formula  symmetry  case  functional  result
ordered Ga0.25Al0.75P  P-43m, cubic  Bi at the Ga position (BiGa), alloy with ordered site occupancies  hybrid DFT (HSE06)  ZPL energy for hole capture by the 0 charge state 1.19 eV; relaxation energy for hole capture in charge state 0 0.15 eV; average phonon energy for hole capture in charge state 0 43 meV; lower bound on the HR factor for hole capture at charge 0 3.5; classical nonradiative hole-trapping barrier (defect charge 0 before capture) 1.79 eV; emission peak energy for radiative hole capture in charge state 0 1.04 eV
ordered In0.25Al0.75As  P-43m, cubic  Ru at the Al position (RuAl), alloy with ordered site occupancies  r2SCAN with HSE06 band edges  zero-phonon energy for electron capture at a centre of charge +1 1.32 eV; relaxation energy E_rel (electron capture, initial charge +1) 0.16 eV; average phonon energy ⟨ħω⟩ for electron trapping at a defect of charge +1 28 meV; lower bound on the electron–phonon coupling strength (Huang–Rhys S) for electron capture at defect charge +1 5.8; classical CC-diagram barrier to nonradiative electron trapping by a defect of charge +1 2.04 eV; spectral width of the emission at T = 300 K (e⁻ capture, initial q = +1) 0.23 eV